| Crystal | Space group | System | Functional | Result |
|---|---|---|---|---|
| CuHgAlBr6 | C2 | - | r2SCAN+D4 | formation energy per atom -0.81 eV per atom |
| SrRhGeH | P4/nmm | - | r2SCAN | formation energy per atom -0.78 eV per atom |
| ZrBeB | P63/mmc | - | PBEsol | clean-limit coherence length 764 nm; product λ⟨ω²⟩ of EPC constant and mean square phonon frequency 898 meV²; λ_L (clean limit) 47 nm; logarithmic average phonon frequency ω_log 36.7 meV |
| PtAuGa4 | P4/mmm | - | r2SCAN | volume per atom 18.1 Å3/atom |
| LiAgSO4 | I-4 | - | HSE06 | theoretical minimum direct band gap 5.54 eV |
| Be2PtSe3 | P-4m2 | temperature: 300 | Boltzmann equation in r2SCAN | isotropic average of the lattice thermal conductivity tensor at 300 K (Boltzmann transport, r2SCAN meta-GGA) 29.31 W m⁻¹ K⁻¹ |
| BaCd3Ge2 | P6/mmm | - | r2SCAN, from the optical spectrum | Drude plasma frequency 5.05 eV |
| 2H-LiNbSe2 | P63/mmc | - | r2SCAN | crystallographic density D_x 5.87 g/cm3; ΔE vs. competing phases -28 meV/atom; cohesive energy of the solid 4.51 eV per atom |
| CaZn2P2 | P-3m1 | - | r2SCAN | static ε_r 17.5 |
| W2ReFe2 | R-3m | - | r2SCAN | degree of spin polarization of the current -62 %; min. plasma freq. over all directions 4.26 eV; largest plasma energy ħω_p along any direction 4.29 eV; ρ × λ 14.3 10⁻¹⁶ Ω m²; ρλ figure of merit along the optimum axis 13.9 10⁻¹⁶ Ω m²; resistivity times electron mean free path along the axis where the product is largest 15.2 10⁻¹⁶ Ω m² |
| Na3ScAl2F12 | C2 | - | r2SCAN | formation energy per atom -3.65 eV per atom |
| Yb3Mg | Pm-3m | - | PET-OMat, Reuss's bound at 300 K (on a structure that the potential relaxed and DFT didn't) | Reuss bulk modulus at 300 K from a machine-learning interatomic potential 40 GPa |